Simulation summary

Within r2SCAN+rVV10, the band of the bend of OH bonded to two Hf (mixed with the bend of OH bonded to Hf and Mo; the 3rd highest in wavenumber of 4 such; one mode per cell) at the reacting site after the step O-H* + MoO2Cl2 → O-MoO2Cl* + HCl on amorphous HfO2 with 6.7 OH/nm² (A_cell = 1.2 nm²) (remark: not checked against measurements; one small patch, and a learned potential made the glass; the product may have lower forms) is found to have an I_IR per cell (E ⊥ surface) of 4.1 km/mol.
Within PBEsol, the band of the antisymmetric Hf-O stretch of O bonded to C and Hf (one mode per cell) at the reacting site after the step O-Hf(OMe)3* → O-HfH(OMe)2* + H2C=O (earlier: Hf(OMe)4 monomer binds at O-H and loses OMe as MeOH) on OH-terminated α-cristobalite SiO2(101) with 4.9 single Si-OH groups per nm² (A_cell = 1.6 nm²) (remark: not checked against measurements; another conformer than in r2SCAN+rVV10; the product may have lower forms; less sure, as it couples to atoms that were held; rough, from few k-points) is found to have an IR intensity per cell summed over both in-plane directions of 210 km/mol.
Within PBEsol, the band of the twist of SiH2 bonded to C and Si (mixed with the antisymmetric Si-C stretch of C bonded to four Si; one mode per cell) at the reacting site after the step Si2H6(g) → Si2H5* + H* (at the two atoms of one dimer (bare Si and bare C)) on clean Si(001)-(2×1) surface (A_cell = 2.4 nm²) (remark: not checked against measurements; the product may have lower forms) is found to have an I_IR per cell (E ⊥ surface) of 0.2 km/mol.
Within PBEsol, the band of the rock of CH3 bonded to Si (mixed with the antisymmetric Si-C stretch of CH3 bonded to Si; Al-O stretch of OH bonded to two Al; the 3rd highest in wavenumber of 3 such; 2 modes per cell) at the reacting site after the step O-H* + SiMe3(NMe2) → O-SiMe3* + HNMe2 on α-Al2O3(0001) (hydroxylated, bridging OH: 15.3 nm⁻²) (A_cell = 1.4 nm²) (remark: not checked against measurements; the product may have lower forms) is found to have an I_IR per cell (E ⊥ surface) of 25 km/mol.
The band of the bend of NH bonded to N and two Rh (the higher in wavenumber of 2 such; one mode per cell) at the reacting site after the step N2H4 → NHNH2* + H* (N2H4 dissociates at a bond to H) on pristine Rh(111) slab (A_cell = 1.0 nm²) was studied in r2SCAN+rVV10 (remark: not checked against measurements; the product may have lower forms), where its I_IR per cell (E ⊥ surface) equals 0.0 km/mol.
Within PBEsol, the band of the W-F stretch of F bonded to W (the lower in wavenumber of 2 such; one mode per cell) at the reacting site after the step O-H* + O-WF5* → (O)2WF4* + HF (earlier: WF6 binds at O-H and loses F as HF) on amorphous InGaZnO4 with 6.9 OH/nm² (A_cell = 1.2 nm²) (remark: not checked against measurements; one small patch, and a learned potential made the glass; the product may have lower forms; rough, from few k-points) is found to have an IR intensity per cell summed over both in-plane directions of 410 km/mol.
The band of the bend of NH bonded to two Si (mixed with the torsion of OH bonded to Si; the lower in wavenumber of 2 such; 2 modes per cell) at the reacting site before the step O-H* + HfCl4 → O-HfCl3* + HCl on β-Si3N4(0001) covered with OH (6.0 nm⁻²) and NH (6.0 nm⁻²) (A_cell = 1.5 nm²) was studied in PBEsol (remark: not checked against measurements), where its I_IR per cell (E ⊥ surface) equals 2.2 km/mol.
Within PBEsol, the band of the rock of CH3 bonded to N (the highest in wavenumber of 3 such; one mode per cell) at the reacting site before the step NMe2* + H* → HNMe2 (earlier: HNMe2 dissociates at a bond to H) on pristine Ir(111) slab (A_cell = 1.0 nm²) (remark: not checked against measurements) is found to have an I_IR per cell (E ⊥ surface) of 1.3 km/mol.
The band of the antisymmetric deformation of CH3 bonded to Si (2 modes per cell) at the reacting site after the step SiH3CH3(g) → SiH2CH3* + H* (at the two atoms of one dimer (bare Si and bare Si)) on clean Si0.5Ge0.5(001)-(2×1) surface (A_cell = 2.5 nm²) was studied in rev-vdW-DF2 (remark: not checked against measurements; the product may have lower forms), where its I_IR per cell (E ⊥ surface) equals 3.4 km/mol.
The band of the antisymmetric C-H stretch of CH3 bonded to N (the 2nd highest in wavenumber of 3 such; 3 modes per cell) at the reacting site after the step Si-H* + Hf(NMe2)4 → Si-Hf(NMe2)3* + HNMe2 on H/4H-SiC(0001) (1 ML, Si on-top sites) (A_cell = 1.0 nm²) was studied in PBEsol (remark: not checked against measurements; the product may have lower forms; rough, from few k-points), where its IR intensity per cell summed over both in-plane directions equals 48 km/mol.
Within rev-vdW-DF2, the band of the Ga-N stretch of N bonded to two C and Ga (mixed with the skeletal bend at N bonded to two C and Ga; the higher in wavenumber of 2 such; one mode per cell) at the reacting site after the step SiMe3(NMe2) → SiMe3* + NMe2* on bare (110) facet of GaAs (A_cell = 1.4 nm²) (remark: not checked against measurements; the product may have lower forms) is found to have an I_IR per cell (E ⊥ surface) of 2.2 km/mol.
The band of the symmetric Si-C stretch of CH3 bonded to Si (one mode per cell) at the reacting site after the step SiMe3(NMe2) → SiMe3* + NMe2* on pristine Cu(111) slab (A_cell = 0.9 nm²) was studied in PBEsol (remark: not checked against measurements; the product may have lower forms), where its I_IR per cell (E ⊥ surface) equals 5.1 km/mol.
The band of the antisymmetric Ga-N stretch of N bonded to three Ga and Hf (the 2nd highest in wavenumber of 3 such; 2 modes per cell) at the reacting site after the step Hf(NMe2)4 → Hf(NMe2)3* + NMe2* on bare (10-10) facet of GaN (A_cell = 1.0 nm²) was studied in r2SCAN+rVV10 (remark: not checked against measurements; the product may have lower forms), where its I_IR per cell (E ⊥ surface) equals 7.1 km/mol.
The band of the antisymmetric C-H stretch of CH3 bonded to Si (4 modes per cell) at the reacting site after the step SiMe3Cl → SiMe3* + Cl* on bare (100) facet of TiN (A_cell = 1.2 nm²) was studied in r2SCAN+rVV10 (remark: not checked against measurements; the product may have lower forms), where its I_IR per cell (E ⊥ surface) equals 6.5 km/mol.
The band of the O-H stretch of weakly hydrogen-bonded OH bonded to three La (the lower in wavenumber of 2 such; one mode per cell) at the reacting site before the step O-H* + MoO2Cl2 → O-MoO2Cl* + HCl on hydroxylated (0001) surface of hexagonal La2O3 with 10.0 OH groups per square nanometer (A_cell = 1.2 nm²) was studied in r2SCAN+rVV10 (remark: not checked against measurements; one of several forms of this termination), where its I_IR per cell (E ⊥ surface) equals 6.2 km/mol.
The band of the less bonded S-H stretch of hydrogen-bonded SH2 bonded to Zn (one mode per cell) at the reacting site before the step S-H* + HfCl4 → S-HfCl3* + HCl on zincblende ZnS(110) surface with one H2S adsorbed per surface Zn atom and 1/3 of the molecules dissociated to SH + H (A_cell = 1.2 nm²) was studied in r2SCAN+rVV10 (remark: not checked against measurements), where its I_IR per cell (E ⊥ surface) equals 0.5 km/mol.
The band of the antisymmetric deformation of CH3 bonded to C (2 modes per cell) at the reacting site after the step EtSH → SEt* + H* (EtSH dissociates at a bond to H) on pristine Mo(110) slab (A_cell = 1.1 nm²) was studied in rev-vdW-DF2 (remark: not checked against measurements; the product may have lower forms), where its I_IR per cell (E ⊥ surface) equals 3.3 km/mol.
The band of the antisymmetric C-H stretch of CH3 bonded to Al (2 modes per cell) at the reacting site after the step AlMe3 → AlMe2* + Me* on bare Ru(0001) (1.0 nm² cell) was studied in r2SCAN+rVV10 (remark: not checked against measurements; the product may have lower forms), where its I_IR per cell (E ⊥ surface) equals 0.9 km/mol.